Simulation summary

indium zinc oxide (amorphous, 1 In per 3 Zn), Zn atom (bonded to 4 O; 3.09 Å from the defect) at interstitial H (charge +1; as a hydroxyl; nearest metals Zn at 2.2 Å, Zn at 2.5 Å, In at 2.7 Å, In at 2.8 Å and Zn at 2.8 Å) by LAK on r²SCAN geometries (remark: such values missed their lab check; a learned potential made the glass) → quadrupole coupling C_Q of ⁶⁷Zn -18.9 MHz
amorphous InGaZnO_x (In/Ga/Zn molar ratio 1/3/6), Zn atom (neighbours O at 1.89, 1.98, 2.01 and 2.48 Å; nearest metal Ga at 2.90 Å; 3.95 Å from the defect) at interstitial H (charge +1; as a hydroxyl; nearest metals Ga at 2.4 Å, Zn at 2.6 Å, Zn at 2.6 Å, Ga at 2.8 Å and Zn at 3.1 Å) by r²SCAN (remark: such values missed their lab check; a learned potential made the glass) → quadrupole coupling C_Q of ⁶⁷Zn 39.7 MHz, field-gradient asymmetry η 0.61